Calculated properties

We ran r²SCAN on MnPt₅Au₂ (space group I4/mmm, tetragonal) and found that its magnetic moment per atom is 0.7 Bohr magnetons per atom.